DFT results

crystal	space group	case	method	result
FePt3	P4/mmm	Ni substituting for Pt (site 2 of 2), 1 in 24	vdW-DF2	electronic density of states near the Fermi level (within about 0.4 eV) 0.973 states/eV per atom; spin polarization around the Fermi energy -0.05 %; maximum local spin moment 3.203 μ_B
Cu3Si2	R-3m	neutral Si-on-Cu antisite (next to 6 Cu and 6 Si), 35 atoms per supercell	vdW-DF3-opt2	electronic density of states near the Fermi level (within about 0.4 eV) 0.276 states/eV per atom
WRhCo2	Amm2	neutral Rh-on-W antisite (site 1 of 2), 32-atom cell	DFT-PBEsol	electronic density of states near the Fermi level (within about 0.4 eV) 0.920 states/eV per atom; spin polarization around the Fermi energy -3.05 %; total magnetic moment per cell 9.726 μ_B; maximum local spin moment 0.790 μ_B
AsCu6PS4Se4	Amm2	-	DFT (LDA)	electronic density of states near the Fermi level (within about 0.4 eV) 0.232 states/eV per atom
Y6SbP2S3	C2/m	-	DFT-HSE06	electronic density of states near the Fermi level (within about 0.4 eV) 0.260 states/eV per atom; G_H 56.21 GPa; Hill Young's modulus E_H 138.2 GPa; ν_H 0.230
Ba2Ge3NiPt4	P-4m2	neutral Pt vacancy (site 1 of 3), 30 atoms per supercell	r2SCAN+rVV10	electronic density of states near the Fermi level (within about 0.4 eV) 0.743 states/eV per atom
Ba4LaO12Ru3	C2/m	Mn-for-Ru substitution (site 1 of 2), 1 in every 6 substituted	DFT-PBEsol	electronic density of states near the Fermi level (within about 0.4 eV) 0.378 states/eV per atom; spin polarization around the Fermi energy -19.84 %; total magnetic moment per cell 10.98 μ_B; maximum local spin moment 2.381 μ_B
Mo5Ta3	Im-3m	W-for-Mo substitution (next to 8 Mo), 1 in every 20 substituted	r2SCAN+SOC	electronic density of states near the Fermi level (within about 0.4 eV) 0.551 states/eV per atom
ordered CuGa0.5Al1.5	P-4m2	Co-for-Cu substitution, 1 in every 8 substituted	DFT-PBEsol	electronic density of states near the Fermi level (within about 0.4 eV) 0.340 states/eV per atom
AlGa2N2P	P63mc	Hg-for-Ga substitution (3-fold site), 6.25% Hg doping	DFT-r2SCAN	electronic density of states near the Fermi level (within about 0.4 eV) 0.053 states/eV per atom
Zr3CoSi3	C2/m	neutral Zr vacancy (10-fold site), 42-atom cell	DFT-HSE06	electronic density of states near the Fermi level (within about 0.4 eV) 0.366 states/eV per atom
Hf3Si2	P4/mbm	-	DFT-HSE06	electronic density of states near the Fermi level (within about 0.4 eV) 0.508 states/eV per atom
ordered SnS0.5Se0.5Te	C2/m	neutral Se-on-Sn antisite (next to 2 S, 2 Se and 2 Te), 36 atoms per supercell	r2SCAN+SOC	electronic density of states near the Fermi level (within about 0.4 eV) 0.223 states/eV per atom
MgLaY	I4mm	-	DFT-PBEsol	electronic density of states near the Fermi level (within about 0.4 eV) 1.168 states/eV per atom
AlHfNTi2	Cmcm	neutral Ti vacancy, 30 atoms per supercell	r2SCAN+SOC	electronic density of states near the Fermi level (within about 0.4 eV) 0.568 states/eV per atom
ordered Sn0.5Ge1.5C3	R3m	-	r2SCAN+rVV10	electronic density of states near the Fermi level (within about 0.4 eV) 0.154 states/eV per atom